Computed values

At the r²SCAN+rVV10 level, AlMe2Cl adsorbed on bare α-quartz SiO2(0001), closed by siloxane bridges (not dissociated, surface concentration 0.70E14 cm-2) (remark: not checked against measurements) shows an adsorption energy with respect to 1/2 (AlMe2Cl)2(g) of 0.12 eV. According to rev-vdW-DF2, C adsorbed on Si-terminated Mo$_{3}$Si(110) (C at its most stable site, 1.5 atoms/nm²) (remark: this method missed its lab check on pure metals) has a C adsorption energy relative to gas-phase CH$_{4}$ − 2 H$_{2}$ (negative = exothermic) of 2.39 eV. According to HSE06-D3(BJ)//r²SCAN+rVV10, the reaction As2(g) → As2* (adsorption of a growth species) on adsorbate-free AlAs(110) (1.36 nm² supercell) (remark: not checked against measurements) has an adsorption energy E$_{ads}$ (negative if bound) of -1.83 eV. At the RPBE on rescaled rev-vdW-DF2 geometries level, S adsorbed on Si-terminated CoSi$_{2}$(111) (S at its most stable site, 2.0 atoms/nm²) (remark: the same calculation in rev-vdW-DF2 missed its lab check on pure metals; the thin clean slab is slightly more stable with its upper planes slid) shows an adsorption energy E$_{ad}$ of sulfur with μ_S = E(H$_{2}$S) − E(H$_{2}$) (gas-phase molecules, E$_{ad}$ < 0 exothermic) of -0.69 eV. At the r²SCAN+rVV10 level, AlCl3 on mixed F/NH-terminated β-Si3N4(0001), 6.0 F and 6.0 NH per nm² (coverage 0.67 per nm², intact) (remark: not checked against measurements) shows an adsorption energy relative to ½ Al$_{2}$Cl$_{6}$ of -0.36 eV. At the rev-vdW-DF2 level, an adsorbed C atom on the Ta(110) surface (C at its most stable site, 1.6 atoms/nm²) (remark: this method missed its lab check on pure metals) shows a C adsorption energy relative to gas-phase CH$_{4}$ − 2 H$_{2}$ (negative = exothermic) of 0.07 eV. According to RPBE-D3//r²SCAN+rVV10, H-capped diamond(111) (one H on every first-layer C) with adsorbed AlCl3 (coverage 1.14 per nm², intact) (remark: not checked against measurements) has an adsorption energy relative to ½ Al$_{2}$Cl$_{6}$ of 0.12 eV. According to rev-vdW-DF2//r²SCAN+rVV10, BH$_{3}$ adsorbed on clean Si(100)-(2×2), primitive cell, buckled dimers (not dissociated, surface concentration 0.85E14 cm-2) (remark: the same calculation in r2SCAN+rVV10 missed its lab check; partly dissociated, with a bond stretched by over 18%) has an adsorption energy relative to ½ B$_{2}$H$_{6}$ of -0.93 eV. At the HSE06-D3//r²SCAN+rVV10 level, AlMe2Cl adsorbed on InP(100)-(2×2), ending in P dimers with one H each (coverage 0.72 per nm², intact) (remark: not checked against measurements; at best metastable, as a reacted form is lower in r2SCAN+rVV10) shows an adsorption energy with respect to 1/2 (AlMe2Cl)2(g) of -0.90 eV. At the r²SCAN+rVV10 level, AlMe3 adsorbed on AlN(10-10), with one OH on each top Al and one H on each top N (not dissociated, surface concentration 1.08E14 cm-2) (remark: not checked against measurements; the surface is metastable, as it has a lower form) shows an adsorption energy referenced to half a gas-phase Al2Me6 dimer of -0.89 eV. According to HSE06-D3(BJ)//r²SCAN+rVV10, the reaction GaH(g) → GaH* (adsorption of a growth species) on clean GaN(0001)-2×2 with Ga adatoms (1.05 nm² cell) (remark: not checked against measurements) has an adsorption energy E$_{ads}$ (negative if bound) of -2.95 eV. At the HSE06-D3//r²SCAN+rVV10 level, AlCl3 adsorbed on hydroxylated monoclinic ZrO2(-111), with 4.5 bridging OH per nm² (coverage 0.75 per nm², intact) (remark: not checked against measurements; a bond of the surface opens) shows an adsorption energy relative to ½ Al$_{2}$Cl$_{6}$ of -3.35 eV. According to BEEF-vdW on rescaled rev-vdW-DF2 geometries, atomic H on the stepped Ru(10-15) surface (H at its most stable site, 1.0 atoms/nm²) (remark: the same calculation in rev-vdW-DF2 missed its lab check on pure metals) has an adsorption energy of H relative to ½ H$_{2}$(g) (negative = exothermic) of -0.48 eV. At the RPBE//r²SCAN+rVV10 level, the reaction P2(g) → P2* (adsorption of a growth species) on clean germanium (001) surface with a 2×1 reconstruction (2.56 nm² supercell) (remark: not checked against measurements) shows an adsorption energy E$_{ads}$ (negative if bound) of -1.42 eV. At the rev-vdW-DF2//r²SCAN+rVV10 level, AlCl3 adsorbed on fluorinated α-Al2O3(0001), with 5.1 terminal F and 5.1 bridging F per nm² (coverage 0.73 per nm², intact) (remark: not checked against measurements) shows an adsorption energy relative to ½ Al$_{2}$Cl$_{6}$ of -0.72 eV. At the RPBE-D3(0) on r²SCAN+rVV10 geometries level, one Xe atom on free-standing graphene with a ten-atom hole (two fused rings) whose 8 rim atoms each carry one H (remark: r2SCAN+rVV10 missed its lab check on the few such cases measured) shows an adsorption energy E$_{ads}$ in the physisorbed state (negative when bound) of -0.176 eV. At the HSE06-D3//r²SCAN+rVV10 level, AlMe2Cl adsorbed on the bare GaSb(110) surface (not dissociated, surface concentration 0.63E14 cm-2) (remark: the same calculation in r2SCAN+rVV10 missed its lab check) shows an adsorption energy with respect to 1/2 (AlMe2Cl)2(g) of -0.92 eV. According to rev-vdW-DF2 on r²SCAN+rVV10 geometries, one H2 molecule on free-standing pristine monolayer h-BN (remark: r2SCAN+rVV10 missed its lab check on the few such cases measured) has an adsorption energy E$_{ads}$ in the physisorbed state (negative when bound) of -0.052 eV. At the rev-vdW-DF2 level, an adsorbed C atom on the Pd(111) surface (C at its most stable site, 1.7 atoms/nm²) (remark: this method missed its lab check on pure metals) shows a C adsorption energy relative to gas-phase CH$_{4}$ − 2 H$_{2}$ (negative = exothermic) of 1.85 eV. According to ωB97M-V//r²SCAN+rVV10, adsorbed BH$_{3}$ on hydroxylated anatase-TiO$_{2}$(001), 4.7 terminal OH/nm² (not dissociated, surface concentration 0.78E14 cm-2) (remark: not checked against measurements; the real surface's reconstruction is left out; at best metastable, as a reacted form is lower in r2SCAN+rVV10) has an adsorption energy relative to ½ B$_{2}$H$_{6}$ of -0.19 eV. According to rev-vdW-DF2, an adsorbed O atom on the Ir(111) surface (O at its most stable site, 1.7 atoms/nm²) (remark: this method missed its lab check on pure metals) has an adsorption energy E$_{ad}$ of oxygen with μ_O = E(H$_{2}$O) − E(H$_{2}$) (gas-phase molecules, E$_{ad}$ < 0 exothermic) of 0.44 eV. According to ωB97M-V//r²SCAN+rVV10, AlMe3 adsorbed on chlorinated monoclinic HfO2(-111), with 2.3 terminal Cl and 6.9 bridging Cl per nm² (not dissociated, surface concentration 0.76E14 cm-2) (remark: not checked against measurements) has an adsorption energy referenced to half a gas-phase Al2Me6 dimer of -0.17 eV. According to rev-vdW-DF2, AlMe2Cl on the (110) face of bare Cu (not dissociated, surface concentration 0.93E14 cm-2) (remark: the same calculation in r2SCAN+rVV10 missed its lab check) has an adsorption energy with respect to 1/2 (AlMe2Cl)2(g) of -0.87 eV. At the r²SCAN+rVV10 on rescaled rev-vdW-DF2 geometries level, atomic O on the ferromagnetic Co(0001) surface (2.1 O atoms/nm², most stable site) (remark: the same calculation in rev-vdW-DF2 missed its lab check on pure metals) shows an adsorption energy E$_{ad}$ of oxygen with μ_O = E(H$_{2}$O) − E(H$_{2}$) (gas-phase molecules, E$_{ad}$ < 0 exothermic) of -0.38 eV. According to r²SCAN+rVV10, AlMe2Cl adsorbed on bare tetragonal SrTiO3(001), SrO-ended (not dissociated, surface concentration 0.83E14 cm-2) (remark: not checked against measurements; the real surface's reconstruction is left out) has an adsorption energy with respect to 1/2 (AlMe2Cl)2(g) of -2.95 eV. According to vdW-DF2, AlMe2Cl adsorbed on Pt(111), with a quarter layer of O in fcc hollows (2×2) (not dissociated, surface concentration 0.94E14 cm-2) (remark: not checked against measurements; at best metastable, as a reacted form is lower in r2SCAN+rVV10) has an adsorption energy with respect to 1/2 (AlMe2Cl)2(g) of -0.87 eV. At the HSE06-D3(BJ)//r²SCAN+rVV10 level, the reaction As2(g) → As2* (adsorption of a growth species) on clean GaAs(001)-β2(2×4) (2.55 nm² supercell) (remark: not checked against measurements) shows an adsorption energy E$_{ads}$ (negative if bound) of -1.77 eV. At the rev-vdW-DF2//r²SCAN+rVV10 level, the reaction GaCH3(g) → GaCH3* (adsorption of a growth species) on clean Si(001)-2×1, with its top layer of As (cell area 2.36 nm²) (remark: not checked against measurements; a bond of the slab itself opens) shows an adsorption energy (negative if bound) of -1.93 eV. According to vdW-DF2, AlCl3 adsorbed on a bare TaC(100) slab (coverage 0.78 per nm², intact) (remark: the same calculation in r2SCAN+rVV10 missed its lab check) has an adsorption energy relative to ½ Al$_{2}$Cl$_{6}$ of -1.51 eV. At the r²SCAN+rVV10 on rescaled rev-vdW-DF2 geometries level, an adsorbed C atom on the Mo(110) surface (C at its most stable site, 1.8 atoms/nm²) (remark: the same calculation in rev-vdW-DF2 missed its lab check on pure metals) shows a C adsorption energy relative to gas-phase CH$_{4}$ − 2 H$_{2}$ (negative = exothermic) of 1.14 eV. At the rev-vdW-DF2//r²SCAN+rVV10 level, AlCl3 adsorbate on a substrate-free MoS2 monolayer (coverage 0.72 per nm², intact) (remark: not checked against measurements) shows an adsorption energy relative to ½ Al$_{2}$Cl$_{6}$ of -0.08 eV. At the RPBE on rescaled rev-vdW-DF2 geometries level, the carbon atom adsorbed on the Al/Sc termination of Al$_{3}$Sc(111) (C at its most stable site, 1.1 atoms/nm²) (remark: the same calculation in rev-vdW-DF2 missed its lab check on pure metals) shows a C adsorption energy relative to gas-phase CH$_{4}$ − 2 H$_{2}$ (negative = exothermic) of 2.24 eV.